When an N atom (in C6H23HfN6Ti; bonded to 2 H and Hf; accepting an H bond from N) of the adsorbed product of the step Hf-N-H* + Ti(NMe2)4 → Hf-N-Ti(NMe2)3* + HNMe2 (earlier: HfCl4 binds at N-H and loses Cl as HCl, then NH3 replaces the grafted group's Cl with NH2, releasing HCl (three times)) on (0001) surface of β-Si$_3$N$_4$ with NH$_2$ and NH coverages of 6.0 and 6.0 nm⁻² (at a coverage of 0.67/nm²) is calculated with HSE06 ΔSCF on r2SCAN+rVV10 geometries (remark: its lab check passed, but had no case like this; the product may have lower forms), the binding energy E$_b$ of the nitrogen 1s level with respect to the vacuum level of the surface without adsorbates (calibrated to one measured line) is 400.87 eV and the N 1s relative binding energy (substrate line set to zero) is 0.43 eV.
We ran r2SCAN ΔSCF on r2SCAN+rVV10 geometries on an N atom (in C6H19AlN3; bonded to H, 2 C and Al; donating an H bond to O) of reacted Al(NMe2)3 (turned into C6H19AlN3 (with H from the slab, on O)) on (101)-oriented α-cristobalite SiO$_2$ with a single-silanol surface concentration of 4.9 × 10¹⁴ cm⁻² (at a coverage of 0.61/nm²) (remark: its lab check passed, but had no case like this; other products may be lower) and found that its binding energy E$_b$ of the nitrogen 1s level with respect to the vacuum level of the surface without adsorbates (calibrated to one measured line) is 406.38 eV.
We ran HSE06 ΔSCF on r2SCAN+rVV10 geometries on a surface N atom (bonded to 3 Al, and to Si of the adsorbate; 0.2 Å above the adsorbate-free surface's top heavy atom) beside reacted SiMe4 (split into C3H9Si (on Al and N) and CH3 (on Al)) on bare AlN(10-10) (coverage 1.08 per nm²) (remark: its lab check passed, but had no case like this; other products may be lower) and found that its binding energy E$_b$ of the nitrogen 1s level with respect to the vacuum level of the surface without adsorbates (calibrated to one measured line) is 401.96 eV and its N 1s relative binding energy (substrate line set to zero) is 0.84 eV.
We ran HSE06 ΔSCF on r2SCAN+rVV10 geometries on an N atom (bonded to 2 C and Zr; accepting an H bond from O) of intact adsorbed ZrCp(NMe2)3 on amorphous InGaZnO4 with 6.9 OH per nm² (coverage 0.86 per nm²) (remark: its lab check passed, but had no case like this; one small patch, and a learned potential made the glass; the surface is metastable, as it has a lower form; at best metastable, as a reacted form is lower) and found that its binding energy E$_b$ of the nitrogen 1s level with respect to the vacuum level of the surface without adsorbates (calibrated to one measured line) is 402.64 eV.